hybrid DFT (HSE06) run on 3-fold coordinated fluorine atom in a 4 nm HfO2 dielectric (1 nm SiO2 underlayer, +0.2 V dipole) finished: binding energy Eb = 0.000 eV
VASP (HSE06 on PBE+U geometries) run on Be impurity in a 10 nm Al9Ga14In13N36 layer finished: energy of the defect level above the VB edge = 0.8593 eV, common logarithm of the Shockley–Read–Hall recombination lifetime = -6.41 s, log10(IQE) at J = 10 A cm⁻² = 1.87 %